Simulation summary

compound & space group & functional & formation enthalpy [eV atom⁻¹] \\
\hline
TmSCl & Pmmn & r2SCAN+rVV10 & -2.6 \\
Sc3Ru3GeP2 & P-62m & DFT (r2SCAN) & -1.2 \\
ZnP2S6 & C2/c, monoclinic & DFT (r2SCAN) & -0.4 \\
Pd5Pt6Ag & Immm & DFT (r2SCAN) & 0.0 \\
BiFe2CmO6 & Pmc21, orthorhombic & r2SCAN+U & -2.1 \\
Ti2AsSe2 & R-3m, rhombohedral & r2SCAN+rVV10 & -1.2 \\
C6H18N4O4 & P21/c, monoclinic & r2SCAN+rVV10 & -0.5 \\
Na2SrWF8 & Pmmm, orthorhombic & r2SCAN+U & -3.2 \\